| compound | symmetry | system | functional | remark | result |
|---|---|---|---|---|---|
| 2H-MoS2 | P63/mmc, hexagonal | Re atom occupying a Mo lattice site, substitution level 1/8 | LDA | doubtful | net spin moment of the cell 0.000 μB; largest spin moment on one atom 0.000 μB |
| tetragonal CoNi2Al3 | P4/mmm, tetragonal | (110) facet, 4.0 Å slab | PBEsol | - | density of states within about 0.2 eV of the Fermi level 0.872 states/eV per atom |